Computed values

When Na4UO5(001) (space group I4/m) (9.2 Å film) is calculated with DFT-r2SCAN, the calculated band gap is 2.15 eV.

When the (101) surface of CuAl2Se4 (space group I-42m) (9.5 Å film) is calculated with DFT-r2SCAN, the calculated band gap is 0.00 eV.

When Co3PdNi6(010) (space group P21/m) (3.5 Å film) is calculated with DFT-HSE06, the calculated band gap is 0.00 eV.

When a (0001) film of Rh2Ni3 (about 10 Å thick ({111} on the underlying cubic axes), with Co for the outermost Ni) is calculated with DFT-r2SCAN, the calculated band gap is 0.00 eV.

We ran HSE12s on a (0001)-cut slab of Mg3YCu3 (about 9 Å thick (on the ordered crystal's own axes), with Li for the outermost Mg) and found that its calculated band gap is 0.00 eV.

When ordered Cd0.8Hg0.2S0.6Te0.4(010) (space group Cm) (4.3 Å film) is calculated with DFT-HSE06, the calculated band gap is 2.77 eV.

When V5Ru2(100) (space group C2/m) (9.3 Å film) is calculated with BEEF-vdW, the calculated band gap is 0.00 eV.

We ran DFT-HSE06 on Sc2ZrO(100) (space group Cmmm) (7.2 Å film) and found that its calculated band gap is 0.00 eV.

We ran DFT-PBEsol on a (11-20)-cut slab of KZrTe2 (about 8 Å thick (on the ordered crystal's own axes), with Na for the outermost K) and found that its calculated band gap is 0.00 eV.

When Hf2Al (space group P63/mmc) is calculated with DFT-HSE06, the calculated band gap is 0.00 eV.

When a (11-20) film of Sc4InAl (about 7 Å thick, with Ga for the outermost Al) is calculated with DFT-r2SCAN, the calculated band gap is 0.00 eV.

We ran HISS+SOC on CaLaAgTe3(010) (space group P21/m) (6.5 Å film) and found that its calculated band gap is 1.36 eV.